Computed values

Calculations on a free-standing (112) film of 2 cation layers cut from anatase (I41/amd) TiO2 (bare) with r2SCAN on r2SCAN+rVV10 geometries (remark: not checked against measurements; these methods wrongly put other TiO2 phases below rutile) yield a bulk energy of the corresponding polymorph with respect to rutile (P42/mnm) of -42.5 meV per cation.